First-principles data

When the reaction In(acac)* + F* + Sn(acac)2(g) → In(acac)2* + SnF(acac)(g) at a top In atom (originally bonded to 6 F) on (01-12)-oriented InF3 surface (1.17 nm² cell) is calculated with HSE06-D3(BJ)//r2SCAN+rVV10 (remark: not checked against measurements; a state may be metastable; crowded by its periodic images), the reaction energy of the ligand's uptake is -0.17 eV.
When Sn-doped tetragonal Hf0.5Zr0.5O2 (P42/nmc) with 6.25% of the cation sites substituted (clamped to the polar phase's (001) plane at -2% biaxial strain, in its own lowest orientation, one quasi-random Hf15Zr15Sn2O64 cell) is calculated with r2SCAN+rVV10 (remark: the tetragonal cell is distorted, and is tetragonal only on average), the volume per cation site is 33.33 Å³ and the mean in-plane stress (positive if tensile) is -3.8 GPa.
We ran optB88-vdW//rev-vdW-DF2 on Ru(PhEt)(chd) adsorbed on Ru(0001) (PhEt: ethylbenzene, chd: 1,3-cyclohexadiene) (remark: the same calculation in rev-vdW-DF2 missed its lab check) and found that its adsorption energy (negative if bound) is -1.85 eV and its formation energy (against Ru(s), CH4(g) and H2(g)) is 12.96 eV.
We ran LAK on r2SCAN geometries on an In atom (with a share of the trapped electrons; neighbours O at 2.08, 2.17, 2.19 and 2.20 Å; nearest metal In at 2.92 Å; 2.45 Å from the defect) at an O vacancy holding one H (charge -1; as H on metal; the missing O was bonded to 4 In; nearest metals In at 2.2 Å, In at 2.4 Å, In at 2.5 Å, In at 2.6 Å and In at 2.6 Å) in amorphous In-Ga-Zn-O (In:Ga:Zn = 10:1:1) (remark: such values missed their lab check, which had only other elements; a learned potential made the glass; it may ionize in a larger cell; metals trap two of the electrons, and in HSE06 such forms are almost never as stable as charge +1) and found that its quadrupole coupling C_Q of ¹¹⁵In is 205 MHz and its field-gradient asymmetry η is 0.54.
When the gas-phase reaction Ti(NMe2)3(NEt2) → Ti(NHEt)(NMe2)3 + C2H4 is calculated with PBE0-D3(BJ) (remark: not checked against measurements), the activation enthalpy at 298 K (one step) is 261.5 kJ/mol and the activation entropy at 298 K and 1 bar (one step) is -17 J/(mol K).
When the reaction AlI* + F* + SiI4(g) → AlI2* + SiFI3(g) at the added Al atom (originally bonded to 5 F) on AlF3/α-AlF3(01-12) with one AlF3 unit added (1.92 nm² cell) is calculated with HSE06-D3(BJ)//r2SCAN+rVV10 (remark: not checked against measurements; a state may be metastable), the reaction energy of the ligand's uptake is 0.03 eV.
When interstitial Fe (Fe_i) in cubic diamond (carbon) (neutral, 2 unpaired electrons) is calculated with PBEsol (partly with r2SCAN force constants) + T-matrix (remark: not checked against measurements; leaves out scattering by the defect's spin or reorientation; from a small supercell, whose images affect the defect strongly), the resonant phonon-scattering frequency is 7.2 THz.
When the vacancy–Zr complex (V_In–Zr_In) in bixbyite indium oxide [Ia-3] (in the lowest form on its migration path) is calculated with r2SCAN (remark: a rival form or path lies close; not checked against measurements), the relaxation volume (charge -2, Fermi level at the valence band top) is 4.7 Å³ and the relaxation volume (charge -2, Fermi level at the conduction band bottom) is -6.1 Å³.